DFT (r2SCAN) run on Au4SiGeO6 [P1] (remark: doubtful: two programs disagree under PBEsol) finished: mean distance to the nearest neighbour = 1.787 Å, lattice constant a = 5.161 Å, lattice constant b = 6.471 Å, mean distance from Ge to its 4 nearest neighbours = 1.767 Å
DFT-PBEsol run on Cr4BiSe8 [R-3m], neutral Se vacancy (site 1 of 2), 26-atom cell finished: density of states within about 0.4 eV of the Fermi level = 0.417 states/eV per atom, spin polarisation near the Fermi level = 77.17 %, net spin moment of the cell = 24.06 μB, largest spin moment on one atom = 3.086 μB
DFT (r2SCAN) run on AlB5N6 [C2], Ga replacing B (site 2 of 3), 1 in 20 finished: lattice constant a = 8.447 Å, lattice constant b = 3.796 Å, lattice constant c = 5.336 Å, mean distance from the doped site to its 4 nearest neighbours = 1.853 Å, change in volume per atom = 3.014 %
DFT-PBEsol run on Ti2V2C3 [C2/m], (001) surface, 9.9 Å film finished: work function = 3.72 eV
DFT (r2SCAN) run on YScAl2O6 [Pmn21] finished: bulk modulus = 219 GPa
N12 run on Sr5Pd2In [Fmmm], Ba replacing Sr (3-fold site), 1 in 20 (remark: doubtful: it includes the strain energy of another functional's geometry) finished: substitution energy = 0.07 eV
SCAN run on CdTiN2 [Pna21] finished: theoretical band gap = 2.33 eV
SevenNet-0 (machine-learned potential) run on Sc5Al3Ir4Co2Ni2 [Pm] (remark: doubtful) finished: energy of mixing from Sc4Ir2CoNi and Al4Ir2CoNi in the R-3m structure = -15.46 meV/atom